Computed values

Q: What does r2SCAN+rVV10 give for polar orthorhombic (Pca21) Hf₀.₅Zr₀.₅O₂ with La on 12.5% of the cation sites and compensating vacancies on 3.12% of the O sites ((111) film, biaxial strain ε = 0%, one quasi-random cation arrangement in a Hf₁₄Zr₁₄La₄O₆₂ cell)?
A: The mean polar displacement of the anions from their fluorite sites is 0.221 Å.

Task: estimate the DD-r2SCAN result for a Cr dopant on a Ga site in zinc-blende GaSb (spin magnetic moments of 3 and 4 μB in charge states 0 and -1, respectively) (remark: may be a broken-symmetry spin state; such values missed their lab check).
Answer: relaxation energy (charge 0, from the geometry of charge -1) 0.07 eV, Huang Rhys factor (charge 0, from the geometry of charge -1) 8.1, effective phonon energy (charge 0, along the 0/-1 configuration coordinate) 9 meV, relaxation energy (charge -1, from the geometry of charge 0) 0.07 eV, Huang Rhys factor (charge -1, from the geometry of charge 0) 8.2 and effective phonon energy (charge -1, along the 0/-1 configuration coordinate) 9 meV

Task: estimate the DFT (r2SCAN) result for diffusion of the Si self-interstitial along the coincidence interface of Si-terminated NiSi2(111) with Ta-terminated WC-type TaN(0001) (commensurate 7:12 interface supercell, rotated 10.9°, TaN strained -1%/-1%) (remark: this method missed its lab check; an idealized interface; the defect's lowest form includes an antisite, and might come apart).
Answer: segregation energy from the same defect in bulk NiSi2 (negative if bound) -3.41 eV

Task: estimate the hybrid DFT (HSE06) result for an Al atom (bonded to 5 O at 1.80 to 1.99 Å; 3.2 Å from the defect's centre; 0.1 Å into the amorphous InGa3Zn2O8 from the interface) at an O vacancy with added S (charge +2; 1.4 Å into the amorphous InGa3Zn2O8 from the interface) in a stack of amorphous InGa₃Zn₂O₈ with an amorphous Al₂O₃ overlayer (remark: one small model of the interface; includes a wider rearrangement of the stack; an unsure alignment; atoms move off their sites).
Answer: intrinsic-atomic-orbital (IAO) charge of Al (ground state) 1.24 e

Q: What does DFT (r2SCAN) give for S on a lattice site next to B on a lattice site in C in Fd-3m (charge state -1) (remark: such values missed their lab check; one k-point can split like atoms by about 0.3 eV)?
A: The initial-state C 1s binding-energy shift from the perfect crystal (one atom 1.9 Å from the defect's centre) is -1.97 eV, the initial-state C 1s binding-energy shift from the perfect crystal (mean over 2 atoms 2.0 Å from the defect's centre) is -1.80 eV, the initial-state C 1s binding-energy shift from the perfect crystal (one atom 2.1 Å from the defect's centre) is -0.31 eV, the initial-state C 1s binding-energy shift from the perfect crystal (mean over 2 atoms 2.2 Å from the defect's centre) is -1.75 eV, the initial-state C 1s binding-energy shift from the perfect crystal (one atom 2.6 Å from the defect's centre, the lower in value of 2 sorts there) is -0.84 eV and the initial-state C 1s binding-energy shift from the perfect crystal (mean over 2 atoms 2.6 Å from the defect's centre, the higher in value of 2 sorts there) is -0.73 eV.

Q: What does hybrid DFT (HSE06) give for an Ag dopant on a Si site in quartz (SiO₂) in P3₂21 (spin magnetic moments of 2 and 1 μB in charge states +1 and 0, respectively) (remark: the same atoms are lower as another defect; such values missed their lab check)?
A: The relaxation energy (charge +1, from the geometry of charge 0) is 0.98 eV, the Huang Rhys factor (charge +1, from the geometry of charge 0) is 34, the effective phonon energy (charge +1, along the +1/0 configuration coordinate) is 21 meV, the relaxation energy (charge 0, from the geometry of charge +1) is 1.04 eV, the Huang Rhys factor (charge 0, from the geometry of charge +1) is 34 and the effective phonon energy (charge 0, along the +1/0 configuration coordinate) is 22 meV.

Q: What does DLPNO-CCSD(T)/CBS//B3LYP-D4 plus ωB97M-V/SMD solvation give for the cleavage of the Si-H bond in SiH(OH)₂-H by aqueous F⁻ (1 M etchant, 3 more waters treated explicitly, associative channel, distinct from the lowest-lying path found) (remark: this method missed its lab check)?
A: The Gibbs energy barrier at 25 °C (largest rise from the reactants or any minimum reached first) is 87.4 kJ/mol.

Q: What does RPBE on PBEsol geometries give for interstitial chlorine atom at the 1/2⟨111⟩ screw dislocation in Nb in Im-3m (dislocation with b = 1/2⟨111⟩ lying along ⟨111⟩, defect–image distance 8.5 Å along the line) (remark: the same calculation in r2SCAN missed its lab check in other metals)?
A: The binding energy to the dislocation (positive if they attract) is 0.40 eV.

Task: estimate the ωB97M-V/SMD//B3LYP-D4 with no outer waters result for aqueous [Ce(CH3O3S)(H2O)8]²⁺ (tricapped trigonal prismatic, doublet, ligand bound by 1 sulfuryl O; ligand, in any protonation state: methanesulfonate).
Answer: intrinsic atomic orbital charge on Ce 1.47 e, intrinsic atomic orbital charge on the methanesulfonate ligand -0.70 e, mean intrinsic atomic orbital charge per water ligand 0.15 e, intrinsic atomic orbital charge on the most positive H 0.428 e and spin population on Ce 1.01

Task: estimate the RPBE//rev-vdW-DF2 result for the reaction AlH3(N(CH3)3)* → AlH3* + N(CH3)3* on Al-terminated Al3Ta(110) precovered with 15.1 F per nm² (1.4 nm² cell) (remark: the layer has a lower arrangement that the search missed; the surface itself rearranges; counts from the reactant's rearranged layer; the top may be too high, as its layer is in a higher form than the reactant's; the search may have missed a lower arrangement of the layer; may include a further rebuilding of the surface; any barrier to entering the layer is left out; only an estimate, as no saddle converged).
Answer: energy of the transition state relative to the gas-phase reactant 0.20 eV

Q: What does LAK on r2SCAN geometries give for an In atom (bonded to 5 O; to 6 O without the defect; 2.84 Å from the defect) at an O vacancy holding one H (charge -1; as H on metal; the missing O was bonded to 2 In and 2 Zn; nearest metals Zn at 1.7 Å, Zn at 1.9 Å, In at 2.4 Å, Zn at 2.5 Å and Ga at 3.2 Å) in amorphous In-Ga-Zn-O (In:Ga:Zn = 3:1:1) (remark: such values missed their lab check, which had only other elements; a learned potential made the glass; it may ionize in a larger cell; metals trap two of the electrons, and in HSE06 such forms are almost never as stable as charge +1; includes a lasting rearrangement of the glass)?
A: The quadrupole coupling C_Q of ¹¹⁵In is -96 MHz.

Q: What does rev-vdW-DF2 give for Zn substituting for one Ti atom at a depth of 5.1 Å in Si/Ti-terminated Ti₅Si₃(0001) (remark: this method missed its lab check on pure metals)?
A: The substitution energy (Zn taken from solid Zn, Ti returned to solid Ti) is 1.74 eV.

Q: What does PW6B95-D3(BJ)//ωB97X-D3(BJ) give for the vapor-phase ligand metathesis of Ti(CH₃)Cl₃ with AlH(CH₃)₂ giving TiH(CH₃)Cl₂ and Al(CH₃)₂Cl (remark: not checked against measurements)?
A: The reaction enthalpy at 298 K is 20.1 kJ/mol.

Q: What does hybrid DFT (HSE06) give for S on O's site next to interstitial H in β-Ga2O3 in C2/m (on the O site with 3 Ga neighbours at a mean 1.91 Å, net spin 1 μB at charge +2 and 0 μB at charge +1) (remark: one charge is never the lowest (negative U); the pair isn't bound at some charges; such values missed their lab check)?
A: The relaxation energy (charge +2, from the geometry of charge +1) is 0.90 eV, the Huang Rhys factor (charge +2, from the geometry of charge +1) is 25, the effective phonon energy (charge +2, along the +2/+1 configuration coordinate) is 29 meV, the relaxation energy (charge +1, from the geometry of charge +2) is 1.20 eV, the Huang Rhys factor (charge +1, from the geometry of charge +2) is 30 and the effective phonon energy (charge +1, along the +2/+1 configuration coordinate) is 34 meV.

Task: estimate the r2SCAN+rVV10 result for rock-salt AlN co-doped with 12.5 at.% Zn and 12.5 at.% Sn (cation basis) (fully relaxed Al₃₆Zn₆Sn₆N₄₈ supercell, one special quasi-random structure).
Answer: effective coordination number of N 5.8 and mean bond length of N 2.066 Å

Q: What does r2SCAN with semicore states give for an O atom (bonded to 2 Ga and 1 Zn at 1.83 to 1.89 Å) in a-Ga-Zn-O (cation ratio Ga:Zn = 2:1) (non-defective cell, melt-quench realization 5) (remark: such values missed their lab check; a learned potential made the glass)?
A: The quadrupole coupling C_Q of ¹⁷O is 6.04 MHz.

Task: estimate the HSE06 on r2SCAN+rVV10 geometries result for an α-In2Se3-type monolayer of AlInSeTe2 (Te-Al-Se-In-Te from the bottom) (the polar form is the one with its fourfold metal below, in the reversed form with its fourfold metal above, on the polar form's lattice) (remark: not checked against measurements).
Answer: valence band maximum relative to the vacuum above (at 0.14 of the way from Γ to M) -5.138 eV and conduction band minimum relative to the vacuum above (at M) -3.214 eV

Q: What does rev-vdW-DF2 give for an ordered monolayer of the carboxylic acid C12H22O2 (R-COOH → RCOO* + H*, R = undec-10-enyl, H* on a surface anion) on clean GaN(10-10) surface (coverage 2.43 molecules nm⁻², 2 per surface cell) (remark: not checked against measurements)?
A: The reaction energy per molecule (from the uncoated surface and the gas, negative if favourable) is -4.11 eV and the reaction energy per area (from the uncoated surface and the gas, negative if favourable) is -10.0 eV/nm².

Task: estimate the optB88-vdW//rev-vdW-DF2 result for Rh(CH₂CHCH₂) adsorbed on the I-precovered (3.0 nm⁻²), Al/Rh-terminated RhAl(110) surface (simulation cell of 1.01 nm² in the surface plane) (remark: the same calculation in rev-vdW-DF2 missed its lab check on clean surfaces).
Answer: formation energy (against Rh(s), CH4(g) and H2(g)) 2.38 eV and change in adsorption energy from the clean surface (positive if weaker) -0.46 eV

Task: estimate the B3LYP-D4/C-PCM result for the aqueous cleavage of the Zn-O bond of Zn(OH)(H2O)2-OZn(OH)(H2O)2 (a cluster model of an oxide of In, Ga, Zn or Sn, such as IGZO or ITO) by HF with H3O⁺ (via initial addition of the incoming ligand to the metal, 1 M etchant as a preformed complex, 3 added explicit waters) (remark: this method missed its lab check; the metal has fewer neighbors than in many solids, so may react far more easily than its film; the metal may hold too few waters; ωB97M-V's barriers on metals are below measured ones; forms with a further bridge, which can be much lower, were left out).
Answer: Gibbs energy rise at 25 °C (between the two points that set ωB97M-V's barrier) 41.8 kJ/mol

Task: estimate the HSE06 on r2SCAN geometries result for SiGe (space group F-43m) doped with 7.3×10²⁰ cm⁻³ Zn occupying 3.12% of the Si sublattice (periodically doped ordered alloy, neutral impurities, r2SCAN cell parameters from before doping, excluding SOC) (remark: not checked against measurements).
Answer: Fermi level below the valence band edge (undoped host with as many holes in rigid bands) 0.446 eV and density of states at the Fermi level (undoped host with as many holes in rigid bands) 5.4e+21 per eV per cm³

Task: estimate the DFT (r2SCAN) result for a Ga atom (bonded to 4 O; to 5 O without the defect; 2.17 Å from the defect) at an O vacancy (charge +2; the missing O was bonded to 1 In, 1 Ga and 2 Zn; nearest metals Ga at 2.2 Å, Zn at 2.2 Å, Zn at 2.3 Å, In at 2.5 Å and Zn at 2.9 Å) in amorphous In-Ga-Zn-O (In:Ga:Zn = 1:3:6) (remark: not checked against measurements; a learned potential made the glass; without the cell's charged background, about 0.2 eV higher per unit of positive charge; with the core hole its sign may differ).
Answer: initial-state Ga 1s binding-energy shift (relative to its element's mean in the defect-free film) 0.10 eV and initial-state Ga 1s binding-energy shift (relative to the same atom without the defect) 0.16 eV

Task: estimate the r2SCAN+rVV10 on rev-vdW-DF2 geometries result for an ordered monolayer of the carboxylic acid C9H18O2 (R-COOH → RCOO* + ½ H2, R = octyl) on unmodified rhodium (111) (coverage 4.6 molecules nm⁻², 2 per surface cell) (remark: not checked against measurements).
Answer: reaction energy per molecule (from the uncoated surface and the gas, negative if favourable) -1.64 eV and work function of the uncoated surface 5.25 eV

Task: estimate the r2SCAN on HSE06 geometries result for a Sc dopant on a Hf site next to a Lu dopant on a Hf site in monoclinic HfO₂ in P2₁/c (charge -1, spin 1/2, about C1 symmetry, nucleus: O with 2 Hf at 2.00 to 2.09 Å and 1 Lu at 2.14 Å, 2.88 Å from the atom with the most spin) (remark: this charge is never the stable one; in a test radical the isotropic part was over 25% off the all-electron value).
Answer: isotropic ¹⁷O hyperfine coupling a -6.65 MHz and axial ¹⁷O hyperfine coupling b (A∥ = a + 2b) -5.67 MHz